Task: estimate the transition-state theory with Eckart tunneling on ωB97M-V//ωB97X-D3(BJ) result for Ir(acac) + H2O → IrH(acac)(OH) (oxidative addition, gas phase) (acac: acetylacetonate) (remark: this method missed its lab check on rates; in ωB97M-V at 300 °C it's limited by collisions, so only an upper bound; overstated, as the saddle lies below the reactants; may be far slower at low pressure).
Answer: common logarithm of the limiting high-pressure reaction probability per collision at 100 °C 0.0, common logarithm of the limiting high-pressure reaction probability per collision at 200 °C 0.0, common logarithm of the limiting high-pressure reaction probability per collision at 300 °C 0.0 and common logarithm of the limiting high-pressure reaction probability per collision at 400 °C -0.2

Task: estimate the r2SCAN meta-GGA result for cleavage on the (103) plane of tungsten silicide WSi2 (space group I4/mmm, tetragonal) (C11b, W–Si/W–Si cleavage, interplanar distance 2.00 Å at the cut).
Answer: areal density of broken bonds 45.2 per nm² and longitudinal elastic constant normal to the plane 544 GPa

Task: estimate the PBE0-D3(BJ)//ωB97X-D3(BJ) result for the gas-phase silylation Rh(C2H4)2(acac) + Si2H6 → Rh(C2H4)2(SiH3) + SiH3OC(CH3)(CHC(CH3)(O)) (acac: acetylacetonate) (remark: not checked against measurements).
Answer: 298 K reaction enthalpy 29.7 kJ/mol

Task: estimate the LAK on r2SCAN geometries result for β-Ga2O3:F (C2/m, [F] = 9.5×10²⁰ cm⁻³, on 1.67% of O sites) (ordered neutral dopants, 3 Ga neighbors (1 tetrahedral), undoped-host lattice (r2SCAN), site sym. m, w/o SOC) (remark: not checked against measurements; another form is close in energy, and other methods may prefer it).
Answer: scattering potential of the dopant for conduction electrons (product of cell volume and r.m.s. matrix element, wave vector change 0.67 Å⁻¹, 1.19 eV from the band edge) 59 eV Å³

Q: What does HSE06 on r2SCAN+rVV10 geometries give for HfO2:Y,Ti (P21/c monoclinic), Y on 6.25% and Ti on 3.12% of cation sites, compensating vacancies on 1.56% of O sites (relaxed lattice parameters and positions (zero stress), one Hf29Y2TiO63 SQS, no configurational averaging) (remark: not checked against measurements)?
A: The ΔE relative to the polar Pca2_1 phase is -65.9 meV per formula unit.

Task: estimate the r2SCAN ΔSCF on r2SCAN+rVV10 geometries result for a surface Mg atom (bonded to 5 O, and to Cl of the adsorbate; 0.1 Å above the adsorbate-free surface's top heavy atom; one of 2 alike) beside intact adsorbed SiH2Cl2 on bare MgO (100) substrate (adsorbed at an areal density of 0.71/nm²) (remark: its lab check passed, but had no case like this; its calibration, in a metal, may not carry over; a bond of the surface opens).
Answer: Mg 2p3/2 core ionization energy (relative to the vacuum level of the surface with no adsorbate, calibrated using one experimental peak) 53.87 eV

Task: estimate the r2SCAN+rVV10 result for MoCl5 adsorbed on a full inhibitor layer of aniline (bound by aniline → C6H6N* + ½ H2; 2.0 per nm²) on bare tungsten(110) (lateral cell area: 1.48 nm²) (remark: not checked against measurements).
Answer: ΔE_ads for the molecularly adsorbed state (negative = stable) -4.12 eV

Task: estimate the binary-encounter-Bethe (BEB) theory on Hartree-Fock orbitals with an ωB97M-V threshold result for gaseous tBuNH2 (name: tert-butylamine) (remark: not checked against measurements).
Answer: total ionisation cross section σ_ion for 10 eV electrons 0.0895 Å², total ionisation cross section σ_ion for 12 eV electrons 0.353 Å², total ionisation cross section σ_ion for 15 eV electrons 1.24 Å², total ionisation cross section σ_ion for 20 eV electrons 4.03 Å², total ionisation cross section σ_ion for 30 eV electrons 8.43 Å² and total ionisation cross section σ_ion for 50 eV electrons 12.3 Å²

Q: What does r2SCAN meta-GGA give for an O atom (bonded to 2 Ga and 2 Zn; 2.92 Å from the defect) at an O vacancy (charge 0; the missing O was bonded to 2 Ga and 1 Zn; nearest metals Zn at 1.5 Å, Ga at 1.6 Å, Ga at 2.3 Å, Ga at 2.5 Å and Ga at 3.4 Å) in amorphous In-Ga-Zn oxide (In:Ga:Zn = 2:1:1) (remark: not checked against measurements; a learned potential made the glass; with the core hole its sign may differ)?
A: The ΔEB(O 1s, initial state) with respect to the pristine-film O average is 0.34 eV and the O 1s binding energy shift without final-state effects, relative to the same atom in the absence of the defect is -0.07 eV.

Q: What does r2SCAN+rVV10 on r2SCAN geometries give for an extra Mo atom in phosphosilicate glass with one P to eight Si (charge +3, Fermi level at mid-gap, mean over cells' lowest sites) (remark: not checked against measurements; the glass is a bond-switching model)?
A: The solution energy referenced to bulk Mo is 6.41 eV and the formation energy with μ_Mo set to the energy of an isolated Mo atom is 0.43 eV.

Q: What does ωB97M-V//ωB97X-D3(BJ) give for the gas-phase dissociative ionization e⁻ + Nb(NMe2) → Nb + NMe2⁺ + 2 e⁻ (remark: not checked against measurements; a ground state's spin is unsure; the ion is taken intact, though it has a lower isomer)?
A: The thermochemical onset at 0 K is 12.17 eV.

Q: What does CCSD(T)//PBE0-D3(BJ) give for the gas-phase reaction BiH3 + NH3 → BiH2(NH2) + H2 (remark: not checked against measurements)?
A: The ΔH_298K for the reaction is 43.6 kJ/mol.

Q: What does r2SCAN meta-GGA give for D019 Mg3Sn (relaxed using the r2SCAN functional)?
A: The mean Fermi velocity vF is 8.96 ×10⁵ m/s.

Task: estimate the HSE06-D3(BJ)//r2SCAN+rVV10 with a ωB97M-V cluster correction result for the reaction F* + H* → HF(g) (recombinative desorption) at neighbouring atoms of two dimers in one row (Ge-F and Ge-H) on H-terminated Si(001)-(2×1) except at the reaction site (2.36 nm² slab cell) (remark: r2SCAN+rVV10 missed its lab check on barriers; a state with two lone dangling bonds may have a lower, spin-polarized form).
Answer: Ea 2.04 eV and reverse reaction barrier relative to the adsorbed product state 0.26 eV

Task: estimate the r2SCAN meta-GGA result for polar orthorhombic HfO2 doped with 6.25% Si (cation-site basis), dopant-ordered by filling adjacent cation planes perpendicular to the Pca2_1 c axis in turn (stress-free Hf30Si2O64 supercell, uniform polarization switching through the Pbcm phase, oxygen passing through the cation planes) (remark: the same calculation in r2SCAN+rVV10 missed its lab check; real films switch at far lower fields).
Answer: intrinsic coercive field from max. dE/dP along the path, forward switching 28.0 MV/cm and Ec,int from the path's maximum slope, backward direction 29.1 MV/cm

Q: What does rev-vdW-DF2 give for the CH3NCH2/TiSi(210) adsorption system (Si-terminated surface, crystal axes chosen so that b < c < a)?
A: The ΔZPVE on adsorption is 0.04 eV, the total net Bader charge summed over the adsorbate atoms is -1.09 e, the adsorbate-induced work function change, one adsorbate per 0.97 nm² is -0.64 eV and the largest harmonic frequency of the adsorbed species is 3018 cm-1.